DFT results

Crystal	Space group	Theory	Result
TiTeSe4	P2/m	r²SCAN+rVV10	average Bader volume per Ti atom 9.9 Å³; average Bader volume per Te atom 21.1 Å³; average Bader volume per Se atom 30.0 Å³
Ba2Sr3Ag4	P2_1/c	DFT-r2SCAN	average Bader volume per Ba atom 34.8 Å³; average Bader volume per Sr atom 24.2 Å³; average Bader volume per Ag atom 44.4 Å³
YAgS2	P2/m	DFT-r2SCAN	average Bader volume per Ag atom 22.2 Å³; average Bader volume per Y atom 14.4 Å³; average Bader volume per S atom 28.5 Å³
SrMnInCl5	C2/c	r²SCAN+U+rVV10	average Bader volume per Sr atom 18.8 Å³; average Bader volume per Mn atom 14.3 Å³; average Bader volume per In atom 33.2 Å³; average Bader volume per Cl atom 36.0 Å³